[AM05] Mo6PtGa in Pm-3, neutral V_Ga, 32-atom supercell, referenced to the pure elements (remark: doubtful: it includes the strain energy of another functional's geometry): defect formation enthalpy ΔHf = 4.08 eV